With r2SCAN meta-GGA, we obtain for substitutional titanium in diamond cubic Si (space group Fd-3m) a shortest Ti–Si separation, defect charge 0 of 2.46 Å and a displacement of Ti from the lattice site in charge state 0 of 0.23 Å.
Calculations on interstitial Ti in beta-MoSi2 (space group P6222) with r2SCAN meta-GGA yield a shortest Ti–Si separation, defect charge +2 of 2.22 Å.
With HSE06 hybrid DFT, we obtain for interstitial titanium in B20 RuSi (remark: this charge state isn't settled) a shortest Ti–Si separation, defect charge +4 of 2.32 Å.